Simulation summary

ordered W₀.₅Mo₀.₅Te₂, nanosheet
functional: HSEsol
remark: doubtful: this k-mesh is coarse for a metal
electron work function: 4.68 eV

Li2Ni2SeO6 [C2/m]
functional: PBE+U
average volume per atom: 10.1 A^3/atom

Nb₂TaAsP₂ [Cm, #8], -1% uniaxial deformation along [100]
functional: GGA-PBE
longest Ta–X distance (X = first-shell neighbor): 2.628 Å
mean lateral strain ε_lat: 0.258 %

Cu₇AgO₄ [C2/m, #12], (001) biaxial strain, ε = +3%
functional: GGA-PBE
calculated bandgap energy: 0.51 eV

MoNbN₂ [Pmm2, #25]
functional: GGA-PBE
lowest zone-center optical phonon frequency (negative if imaginary): 189.0 cm⁻¹

AuCu2 [P-3m1], -3% uniaxial strain along [0001]
functional: MS2
average volume per atom: 13.6 A^3/atom

ordered LiCd₀.₅Zn₀.₅P [R3m, #160], (0001) biaxial strain, ε = -2%
functional: HSE06@PBE
calculated Eg (direct): 1.879 eV

cubic perovskite MoBaO₃ [Pm3̄m, #221], (110) biaxial strain, ε = +2%
functional: vdW-DF-C09
average volume per atom: 13.4 A^3/atom

ordered Ga₀.₅Al₀.₅P [R3m, #160], (0001) biaxial strain, ε = +1.2%
functional: GGA-PBE
average volume per atom: 21.5 A^3/atom

CdZnO2 [P3m1]
functional: GGA-PBEsol
average volume per atom: 13.9 A^3/atom

BPO₄ [P1, #1]
functional: revPBE+D3(BJ)
calculated Eg (direct): 5.621 eV

Ni₅Co₄Fe₂Mn [Pmm2, #25], (001) biaxial strain, ε = -0.8%
functional: GGA-PBE
average volume per atom: 11.1 A^3/atom